{"compound": "Cr2MgTe4", "space_group": "Fd-3m", "system": "at 300 K", "method": "r2SCAN+rVV10", "median free path (heat carriers) [nm]": 110, "median speed (heat carriers) [km/s]": 1.9, "median lifetime (heat carriers) [ps]": 54}
{"compound": "BiSnBS4", "space_group": "P21", "system": "at 300 K", "method": "r2SCAN+rVV10", "median free path (heat carriers) [nm]": 15, "median speed (heat carriers) [km/s]": 1.6, "median lifetime (heat carriers) [ps]": 8.3}
{"compound": "Pd3NiSi4", "space_group": "P21/m", "system": "at 600 K", "method": "r²SCAN", "median free path (heat carriers) [nm]": 18, "median speed (heat carriers) [km/s]": 2.9, "median lifetime (heat carriers) [ps]": 5.5}
{"compound": "SnMg6O8", "space_group": "Fm-3m", "system": "at 600 K", "method": "r²SCAN", "median free path (heat carriers) [nm]": 23, "median speed (heat carriers) [km/s]": 4.6, "median lifetime (heat carriers) [ps]": 3.5}